First-principles data

Calculations on PtSeS (P2/m) with HSE06+D3(BJ) (remark: doubtful: it includes the strain energy of another functional's geometry) yield an alloy formation enthalpy from the R-3m parent compounds PtS2 and PtSe2 of 5.298 meV atom⁻¹.